Simulation summary

We ran r2SCAN+rVV10 on CH4 adsorbate on Si–H-functionalized α-cristobalite SiO2(101) (Si–H: 4.9 nm⁻²) (molecularly adsorbed at 0.61 per nm²) and found that its shortest nonbonded distance from adsorbate H to surface O is 2.74 Å and its largest change in C-H bond length on adsorption is 0.001 Å.